Task: estimate the r2SCAN+rVV10 result for tetragonal (P42/nmc) ZrO2 with Be on 3.12% of the cation sites and compensating vacancies on 1.56% of the O sites (clamped to the polar phase's (111) plane at +2% biaxial strain, in its own lowest orientation, one quasi-random Zr31BeO63 cell) (remark: the tetragonal cell is distorted, and is tetragonal only on average).
Answer: effective coordination number of Be 3.8, mean bond length of Be 1.660 Å, effective coordination number of Zr 6.4, mean bond length of Zr 2.145 Å, effective coordination number of O 3.2 and mean bond length of O 2.120 Å